Calculated properties

When O in place of one Pd atom 1.9 Å below the Pd(100) surface (O relaxes off the site) is calculated with BEEF-vdW on rescaled rev-vdW-DF2 geometries (remark: the same calculation in rev-vdW-DF2 missed its lab check on pure metals; metastable, as the impurity lies over 1 eV lower away from the site), the E_sub (O from H2O(g) − H2(g), Pd to Pd(s)) is 3.32 eV and the energy of the impurity at this site relative to the same kind of site 3.9 Å deep (negative means more stable here) is 0.03 eV.

We ran BEEF-vdW on rescaled rev-vdW-DF2 geometries on one N atom replacing one Si atom 4.1 Å under the Si-terminated (10-12) face of NbSi2 (relaxed N position: off-site) (remark: the same calculation in rev-vdW-DF2 missed its lab check on pure metals) and found that its N-on-Si defect formation energy E_f (chemical potentials: gas-phase NH3 − 3/2 H2 for N, elemental solid for Si) is 3.28 eV.